DFT results

* amorphous Si$_{36}$N$_{22}$C$_{28}$H$_{54}$ (SiCN:H, [H] = 39 at.%), reaction Si-N + H2S → Si-SH + H-N of one molecule with one Si-N bond, one bond selected for low product energy, r = 1.79 Å, CN(attacked Si) = 4 N, CN(leaving N) = 3 Si, angles to the bond at the leaving atom 112° and 127°: r2SCAN+rVV10 (remark: the glass is a bond-switching model) zero-point contribution to the precursor-state energy (referenced to the gas-phase molecule and pristine glass) 0.05 eV, zero-point correction to E$_{TS}$, with the free gas and the empty glass as reference 0.01 eV, zero-point contribution to the energy of reaction (referenced to the isolated molecule and pristine glass) 0.16 eV
* amorphous SiBCN with 8% H (modelled as Si28B24N54C8H10), reaction Si-N + HF → Si-F + H-N of one molecule with one Si-N bond, at one 1.86 Å bond picked for a low transition state, with the attacked Si bonded to 3 N and 1 C, and the leaving N to 3 Si at angles of 107° and 119° to the bond: r2SCAN+rVV10 (remark: the glass is a bond-switching model; this glass's gap and easiest reactions may be those of defects) zero-point contribution to the precursor-state energy (referenced to the gas-phase molecule and pristine glass) 0.05 eV
* amorphous hydrogenated silicon with 10 at.% hydrogen content (simulated as H$_{12}$Si$_{108}$), reaction Si-H + H2 → Si-H + H2 of one molecule with one Si-H bond, at one 1.5 Å bond picked for a low product, with the attacked Si bonded to 1 H and 3 Si, and the leaving H to 1 Si: r2SCAN+rVV10 (remark: a learned potential made the glass; some cells of the glass have a lower form; counted from a lower form of the glass) zero-point contribution to the precursor-state energy (referenced to the gas-phase molecule and pristine glass) 0.03 eV
* fluorosilicate glass (SiOF) with 7% F (modelled as Si36F8O68), reaction Si-F + H2 → Si-H + HF of one molecule with one Si-F bond, at one 1.59 Å bond picked as typical, with the attacked Si bonded to 1 F and 3 O, and the leaving F to 1 Si: r2SCAN+rVV10 (remark: the glass is a bond-switching model) zero-point contribution to the precursor-state energy (referenced to the gas-phase molecule and pristine glass) 0.04 eV, zero-point correction to E$_{TS}$, with the free gas and the empty glass as reference 0.12 eV, ΔZPE of reaction (free gas + empty glass → reacted glass + gas-phase by-product) 0.14 eV
* borophosphosilicate glass (BPSG) with 3 B and 2 P atoms per 14 Si atoms (Si$_{28}$B$_{6}$P$_{4}$O$_{75}$ cell), reaction P=O + HF → P(F)-OH of one molecule with one P=O bond, at one 1.46 Å bond picked for a low transition state and for a low product, with the attacked P bonded to 4 O, and the double bond's O to 1 P: r2SCAN+rVV10 (remark: the glass is a bond-switching model) zero-point contribution to the precursor-state energy (referenced to the gas-phase molecule and pristine glass) 0.07 eV, zero-point contribution to the energy of reaction (referenced to the isolated molecule and pristine glass) 0.12 eV
* amorphous-phase Ta$_{2}$O$_{5}$, reaction Ta-O + H2O → Ta-OH + H-O of one molecule with one Ta-O bond, representative scissile bond of 2.05 Å, attacked Ta center 6-fold coordinated by O, departing O 3-fold by Ta, angled 108° and 124° from that bond: r2SCAN+rVV10 (remark: a learned potential made the glass; other bonds change too) zero-point contribution to the precursor-state energy (referenced to the gas-phase molecule and pristine glass) 0.13 eV
* amorphous organosilicate dielectric (SiCOH) with a CH$_{2}$ bridge fraction of 0.25 (model composition Si$_{32}$C$_{16}$O$_{48}$H$_{32}$), reaction Si-C + NH3 → Si-NH2 + H-C of one molecule with one Si-C bond, a single typical 1.85 Å bond between the attacked Si (bound to 2 O, 2 C) and the leaving C (bound to 2 H, 2 Si, angles to the bond 110°, 110°, 111°): r2SCAN+rVV10 (remark: the glass is a bond-switching model) zero-point contribution to the precursor-state energy (referenced to the gas-phase molecule and pristine glass) 0.04 eV, zero-point correction to E$_{TS}$, with the free gas and the empty glass as reference -0.03 eV, zero-point contribution to the energy of reaction (referenced to the isolated molecule and pristine glass) 0.08 eV
* organosilicate glass (SiCOH) with CH3/Si = 2/3 (Si$_{27}$C$_{18}$O$_{45}$H$_{54}$ model), reaction Si-CH3 + CH3OH → Si-OCH3 + CH4 of one molecule with one Si-CH3 bond, for one 1.83 Å Si–C bond selected for low transition-state energy, attacked Si coordinated by 3 O and 1 C, leaving C by 3 H and 1 Si, at 111°, 111° and 111° to the breaking bond: r2SCAN+rVV10 (remark: the glass is a bond-switching model) zero-point contribution to the precursor-state energy (referenced to the gas-phase molecule and pristine glass) 0.06 eV, zero-point correction to E$_{TS}$, with the free gas and the empty glass as reference -0.05 eV, ΔZPE of reaction (free gas + empty glass → reacted glass + gas-phase by-product) 0.00 eV
* hydrogenated amorphous SiC with 42 atomic percent hydrogen (simulated as Si$_{40}$C$_{44}$H$_{60}$), reaction Si-CH3 + H2O → Si-OH + CH4 of one molecule with one Si-CH3 bond, at a representative 1.88 Å Si–C bond, with the attacked Si coordinated by 4 C, and the leaving C by 3 H and 1 Si at 106°, 108° and 120° to that bond: r2SCAN+rVV10 (remark: the glass is a bond-switching model) zero-point contribution to the precursor-state energy (referenced to the gas-phase molecule and pristine glass) 0.08 eV, zero-point correction to E$_{TS}$, with the free gas and the empty glass as reference -0.04 eV, ΔZPE of reaction (free gas + empty glass → reacted glass + gas-phase by-product) 0.01 eV
* amorphous-phase Zn$_{2}$SiO$_{4}$, reaction Zn-O + H2O → Zn-OH + H-O of one molecule with one Zn-O bond, for one 1.93 Å bond chosen for a low-energy transition state, attacked Zn bonded to 4 O, leaving O bonded to 1 Si and 2 Zn at 107° and 117° to that bond: r2SCAN+rVV10 (remark: a learned potential made the glass; other bonds change too) zero-point contribution to the precursor-state energy (referenced to the gas-phase molecule and pristine glass) 0.14 eV
* amorphous CaMgSi2O6, reaction Si-O + H2O → Si-OH + H-O of one molecule with one Si-O bond, at one 1.7 Å bond picked for a low transition state, with the attacked Si bonded to 5 O, and the leaving O to 2 Si at an angle of 126° to the bond: r2SCAN+rVV10 (remark: a learned potential made the glass; other bonds change too) zero-point contribution to the precursor-state energy (referenced to the gas-phase molecule and pristine glass) 0.13 eV, zero-point correction to E$_{TS}$, with the free gas and the empty glass as reference 0.04 eV, zero-point contribution to the energy of reaction (referenced to the isolated molecule and pristine glass) 0.13 eV
* amorphous Si$_{46}$N$_{32}$C$_{26}$H$_{28}$ (SiCN:H, [H] = 21 at.%), reaction Si-H + HF → Si-F + H2 of one molecule with one Si-H bond, at one 1.49 Å bond picked as typical, with the attacked Si bonded to H at 1.49, N at 1.80, C at 1.88 and C at 1.96 Å, and the leaving H to 1 Si: r2SCAN+rVV10 (remark: the glass is a bond-switching model; this glass's gap and easiest reactions may be those of defects) zero-point contribution to the precursor-state energy (referenced to the gas-phase molecule and pristine glass) 0.04 eV, zero-point correction to E$_{TS}$, with the free gas and the empty glass as reference -0.01 eV, ΔZPE of reaction (free gas + empty glass → reacted glass + gas-phase by-product) -0.14 eV